Calculated properties

At the DFT-PBEsol level, Fe6BSiGe (space group P-6) shows a net magnetic moment μ of 1.36 Bohr magnetons per atom.